First-principles data

* melt-quenched amorphous InGaZnO4 (quench rate 3 K/ps), O atom (bonded to 1 In, 1 Ga and 1 Zn; 3.55 Å from the defect) at interstitial H (charge -1; as H on metal; nearest metals Zn at 1.6 Å, Zn at 1.8 Å, Ga at 3.0 Å, Zn at 3.4 Å and Zn at 3.4 Å): HSE06 on r²SCAN geometries (remark: such values missed their lab check; a learned potential made the glass; usually not the lowest form at this charge; includes a lasting rearrangement of the glass) oxygen-17 quadrupolar coupling C_Q 5.15 MHz
* amorphous ternary oxide containing indium and gallium in a mole ratio of 1 to 1, O atom (bonded to 1 In and 2 Ga; 3.26 Å from the defect) at an O vacancy holding one H (charge +1; as H on metal; the missing O was bonded to 3 In and 1 Ga; nearest metals Ga at 1.8 Å, In at 2.3 Å, In at 2.4 Å, Ga at 3.2 Å and In at 3.3 Å): LAK on r²SCAN geometries (remark: such values missed their lab check; a learned potential made the glass) oxygen-17 quadrupolar coupling C_Q 4.34 MHz
* non-crystalline In–Ga–Zn oxide with [In]:[Ga]:[Zn] = 4:1:1, O atom (bonded to 4 In; 2.07 Å from the defect) at interstitial H (charge -1; as a hydroxyl; nearest metals In at 2.4 Å, In at 2.5 Å, In at 2.8 Å, In at 2.9 Å and In at 2.9 Å): LAK on r²SCAN geometries (remark: such values missed their lab check; a learned potential made the glass; it may ionize in a larger cell; metals trap two of the electrons, and in HSE06 such forms are almost never as stable as charge +1; includes a lasting rearrangement of the glass) oxygen-17 quadrupolar coupling C_Q 2.68 MHz
* amorphous In-Ga-Zn oxide (In:Ga:Zn = 4:2:3), O atom (bonded to 3 In and 1 Zn; 2.71 Å from the defect) at interstitial H (charge -1; as a hydroxyl; nearest metals Zn at 2.5 Å, In at 2.5 Å, In at 2.5 Å, In at 2.7 Å and Zn at 2.9 Å): LAK on r²SCAN geometries (remark: such values missed their lab check; a learned potential made the glass; it may ionize in a larger cell; metals trap two of the electrons, and in HSE06 such forms are almost never as stable as charge +1) oxygen-17 quadrupolar coupling C_Q 2.12 MHz